DFT results

V4CrNi (P4/mmm, No. 123) / PET-OMat-S (machine-learned potential) / shear modulus (VRH average): 46.81 GPa / VRH-averaged elastic modulus E: 129.6 GPa / elastic stiffness coefficient c11: 263.6 GPa / elastic stiffness coefficient c12: 160.2 GPa / elastic stiffness coefficient c13: 145.3 GPa / elastic stiffness coefficient c33: 251.7 GPa
K2ZnPbO4 (P2/m, No. 10) / SevenNet-l3i5 (machine-learned potential) / shear modulus (VRH average): 26.09 GPa / VRH-averaged elastic modulus E: 69.76 GPa / Hill-averaged Poisson ratio: 0.337 / aggregate compressional wave velocity VP: 4.293 km/s / polycrystalline transverse sound velocity: 2.129 km/s / ΘD (elastic): 288.7 K